Calculated properties

1. γ-Ti3O5 in C2/c: r2SCAN N(E) within ~0.4 eV of E_F 0.680 states/eV per atom
2. MgAu₄As₂ in P4₂/mnm, No. 136: PBEsol+D3 N(E) within ~0.4 eV of E_F 0.222 states/eV per atom
3. V₅Au₇ in C2/m, No. 12: PBEsol+SOC (remark: doubtful) N(E) within ~0.4 eV of E_F 1.159 states/eV per atom, maximum atom-resolved spin moment 1.671 μB, magnitude of the largest atomic orbital magnetic moment 0.040 μB
4. 6H-BaRuO3 in P63/mmc: r2SCAN N(E) within ~0.4 eV of E_F 0.646 states/eV per atom
5. CrAg3 in I4/mmm: r2SCAN N(E) within ~0.4 eV of E_F 0.287 states/eV per atom, modulus of rigidity (Hill average) 35.59 GPa, modulus of elasticity (Hill average) 95.31 GPa, maximum atom-resolved spin moment 4.077 μB, VRH Poisson's ratio 0.339, longitudinal sound speed in the polycrystalline material 3.996 km/s
6. MnPt₉Au₂ in P4/mmm, No. 123, biaxially strained by +1.5% in the (100) plane: optB88-vdW N(E) within ~0.4 eV of E_F 0.959 states/eV per atom, spin polarisation near the Fermi level 6.34 %, maximum atom-resolved spin moment 3.672 μB
7. ReWCr₁₀ in P1̄, No. 2, biaxially strained by +2% in the (001) plane: HSEsol N(E) within ~0.4 eV of E_F 0.495 states/eV per atom, E_strained − E_unstrained 16.84 meV atom⁻¹, mean in-plane normal stress in the tension-positive convention 11.20 GPa
8. NbCrW₄CN₅ in Pm, No. 6: r2SCAN N(E) within ~0.4 eV of E_F 0.306 states/eV per atom, spin polarisation near the Fermi level 24.32 %, maximum atom-resolved spin moment 2.520 μB
9. MnPtCuAl in F4̄3m, No. 216, ↑↑↓↓: r2SCAN N(E) within ~0.4 eV of E_F 0.378 states/eV per atom, maximum atom-resolved spin moment 3.960 μB
10. Ti₃W₂Rh in I4/mmm, No. 139, I4/mmm site ordering, fraction of unlike pairs = 67%: r2SCAN N(E) within ~0.4 eV of E_F 0.892 states/eV per atom, energy per atom referenced to the P4/mmm atomic arrangement 22.42 meV atom⁻¹
11. SbB₇P₆As₂ in P3m1, No. 156: HSE06 N(E) within ~0.4 eV of E_F 0.049 states/eV per atom
12. Ca2PdIrIn in Pnma: r2SCAN N(E) within ~0.4 eV of E_F 0.431 states/eV per atom, energy measured from that of the Pmmn ordering with an unlike-pair fraction of 0% 19.23 meV atom⁻¹
13. CoNi₁₂Ag₃ in P4/mmm, No. 123: r2SCAN N(E) within ~0.4 eV of E_F 1.091 states/eV per atom, spin polarisation near the Fermi level -72.40 %, maximum atom-resolved spin moment 2.086 μB
14. iron diboride in P6/mmm, No. 191: r2SCAN N(E) within ~0.4 eV of E_F 0.457 states/eV per atom, spin polarisation near the Fermi level -7.39 %, maximum atom-resolved spin moment 2.279 μB
15. ordered Mo₀.₅W₀.₅N in P6̄m2, No. 187, pressurized to 10 GPa: PBEsol N(E) within ~0.4 eV of E_F 0.521 states/eV per atom
16. Ca4Cu8PbGeAs6 in I-42m: OFR2 N(E) within ~0.4 eV of E_F 0.278 states/eV per atom
17. Pt₂Ni in Immm, No. 71, spin polarization neglected: PBEsol N(E) within ~0.4 eV of E_F 1.775 states/eV per atom, total energy minus that of the run with ferromagnetic starting moments 21.04 meV per Ni atom
18. CoPtNi₆Si₈ in Pm, No. 6, biaxially strained by -3% in the (001) plane: r²SCAN+rVV10 N(E) within ~0.4 eV of E_F 0.256 states/eV per atom
19. CuGa₂Te₄ in Ama2, No. 40: r²SCAN+rVV10 N(E) within ~0.4 eV of E_F 0.351 states/eV per atom, energy per atom referenced to the I4̄2m atomic arrangement 0.084 meV atom⁻¹
20. Cr5NiTe8 in P2/m, -1% biaxial strain in the (001) plane: PBEsol N(E) within ~0.4 eV of E_F 0.509 states/eV per atom, spin polarisation near the Fermi level 35.02 %, maximum atom-resolved spin moment 2.988 μB, E_strained − E_unstrained 1.427 meV atom⁻¹, mean in-plane normal stress in the tension-positive convention -0.964 GPa
21. ordered Ta₀.₅Nb₀.₅WCo₄ in P3m1, No. 156, under uniaxial strain of -1.5% in the [11̄00] direction: HSE06 N(E) within ~0.4 eV of E_F 0.691 states/eV per atom, E_strained − E_unstrained 3.662 meV atom⁻¹, longitudinal stress in uniaxial tension (+) or compression (−) -6.370 GPa
22. Sc3YN2 in P63/mmc, at 2 GPa: MVS N(E) within ~0.4 eV of E_F 0.689 states/eV per atom
23. MnGeSe4 in P2/m, spins alternating (010) planes: v2-sregTM N(E) within ~0.4 eV of E_F 0.332 states/eV per atom, maximum atom-resolved spin moment 2.789 μB
24. Y₈C₂BiPb₃ in Amm2, No. 38: HSE12s N(E) within ~0.4 eV of E_F 0.407 states/eV per atom